When a neutral Ar interstitial in KNaIn2I4 (P2/m) (32-atom cell) is calculated with rMS-RPBEl, the calculated widest gap in the density of states around EF is 2.410 eV and the calculated electronic gap between occupied and empty levels is 2.410 eV.
When monoclinic AlBrI2 (Cm, monoclinic) is calculated with DD-PBE0, the calculated widest gap in the density of states around EF is 4.455 eV and the calculated electronic gap between occupied and empty levels is 4.455 eV.
We ran HSE06 on Se replacing W (5-fold site) in triclinic La2O9W2 (1 in 4) and found that its calculated widest gap in the density of states around EF is 4.998 eV and its calculated electronic gap between occupied and empty levels is 4.998 eV.
We ran HSE06 on P replacing S (site 1 of 3) in wurtz-stannite copper cadmium tin sulfide (1 in 16) and found that its calculated widest gap in the density of states around EF is 0.990 eV and its calculated electronic gap between occupied and empty levels is 0.000 eV. When undoped Cu2CdSnS4 (tetragonal, I-42m) is measured, the band gap is 1.38 eV.
When In replacing Ca (site 1 of 2) in rhombohedral AgBr6Ca2Na (R3, rhombohedral) (1 in 6) is calculated with r2SCAN, the calculated widest gap in the density of states around EF is 2.031 eV and the calculated electronic gap between occupied and empty levels is 0.488 eV.
When Sn replacing Si (site 1 of 4) in tetragonal Ge5Si7 (P-4m2, tetragonal) (1 in 28) is calculated with LDA, the calculated widest gap in the density of states around EF is 0.300 eV and the calculated electronic gap between occupied and empty levels is 0.300 eV.
When InAl2P3 (P3m1) is calculated with HSE06, the calculated widest gap in the density of states around EF is 1.953 eV and the calculated electronic gap between occupied and empty levels is 1.953 eV.
When NaAgIn2Te4 (I-4) is calculated with PBEsol, the calculated widest gap in the density of states around EF is 0.586 eV and the calculated electronic gap between occupied and empty levels is 0.586 eV.
We ran DD-PBE0 on F replacing O (site 3 of 5) in monoclinic zinc molybdate (ZnMoO4) (C2/m, monoclinic) (1 in 16) (remark: doubtful) and found that its calculated widest gap in the density of states around EF is 2.940 eV. When undoped ZnMoO4 (wolframite, P2/c) is measured, the band gap is 3.22 eV.
When NaRhSe2 (R-3m) is calculated with mBJ, the calculated widest gap in the density of states around EF is 1.377 eV and the calculated electronic gap between occupied and empty levels is 1.377 eV.
When pyrochlore indium germanate is calculated with PBEsol, the calculated widest gap in the density of states around EF is 1.320 eV and the calculated electronic gap between occupied and empty levels is 1.320 eV. Experimentally, In2Ge2O7 (C2/m) has a band gap of 4.43 eV.
We ran TPSSh on Cs replacing Fr in cubic CoF6Fr2 (Fm-3m, cubic) (25% Cs) (remark: doubtful: the run may have ended in a false, metastable or unconverged electronic or spin state) and found that its calculated widest gap in the density of states around EF is 2.062 eV, its calculated electronic gap between occupied and empty levels is 2.062 eV, its net spin magnetisation per cell is 2 Bohr magnetons and its largest local spin magnetic moment μ_spin is 0.990 Bohr magnetons.
When Na replacing Li in monoclinic H3ILiN (P2_1, monoclinic) (1 in 12) is calculated with HSE06+D3, the calculated widest gap in the density of states around EF is 5.165 eV and the calculated electronic gap between occupied and empty levels is 5.165 eV.
When Ag2AsOF5 (Imm2) is calculated with r2SCAN+D3(BJ)-ATM, the calculated widest gap in the density of states around EF is 2.035 eV and the calculated electronic gap between occupied and empty levels is 2.035 eV.
We ran HSE06 on orthorhombic Cd4Hg2S3Se3 (Pmm2, orthorhombic) and found that its calculated widest gap in the density of states around EF is 1.135 eV and its calculated electronic gap between occupied and empty levels is 1.135 eV.
When a neutral Se antisite on the S site in monoclinic Ag2PRbS2Se2 (C2, monoclinic) (32-atom cell) is calculated with PBEsol, the calculated widest gap in the density of states around EF is 0.793 eV and the calculated electronic gap between occupied and empty levels is 0.793 eV.
When triclinic Cs2H2Hg3I8O (P1, triclinic) is calculated with TPSSh, the calculated widest gap in the density of states around EF is 2.532 eV and the calculated electronic gap between occupied and empty levels is 2.532 eV.
We ran evGW@r2SCAN on Si replacing N (6-fold site) in wurtsalt N2ZnZr (P3m1, trigonal) (1 in 18) (remark: doubtful) and found that its calculated widest gap in the density of states around EF is 1.066 eV.
When Bi replacing Ge (site 2 of 2) in rhombohedral Ge2MgO6Sn (R3, rhombohedral) (1 in 8) is calculated with HSE06, the calculated widest gap in the density of states around EF is 2.699 eV, the calculated electronic gap between occupied and empty levels is 0.000 eV and the largest local spin magnetic moment μ_spin is 0.111 Bohr magnetons.
When a neutral Ge vacancy (site 4 of 6) in SnGe6Se3Te4 (Cm) (42-atom cell) is calculated with vdW-DF-cx, the calculated widest gap in the density of states around EF is 0.526 eV and the calculated electronic gap between occupied and empty levels is 0.000 eV.
When P replacing Se in chalcopyrite silver gallium selenide (I-42d, tetragonal) (1 in 16) is calculated with r2SCAN0 (remark: doubtful), the calculated widest gap in the density of states around EF is 1.542 eV. Measurements on undoped AgGaSe2 (I-42d) find a band gap of 1.8 eV.
We ran HSE06 on I replacing Se (site 4 of 4) in monoclinic MgSSeZn (Pm, monoclinic) (1 in 8) (remark: doubtful: the moment doesn't fit the electron count, so bands are partly filled on this k-mesh) and found that its calculated widest gap in the density of states around EF is 1.723 eV, its calculated electronic gap between occupied and empty levels is 0.000 eV, its net spin magnetisation per cell is 0.500 Bohr magnetons and its largest local spin magnetic moment μ_spin is 0.093 Bohr magnetons.
We ran HSE06 on Sr substituting for Rb in Cs2RbK2CuSb2 (R-3m) (1 in 4) and found that its calculated widest gap in the density of states around EF is 0.774 eV, its calculated electronic gap between occupied and empty levels is 0.370 eV, its net spin magnetisation per cell is 1 Bohr magnetons and its largest local spin magnetic moment μ_spin is 0.043 Bohr magnetons.
When triclinic Bi4O11Ta2 (P-1, triclinic) is calculated with MS1, the calculated widest gap in the density of states around EF is 3.136 eV and the calculated electronic gap between occupied and empty levels is 3.136 eV.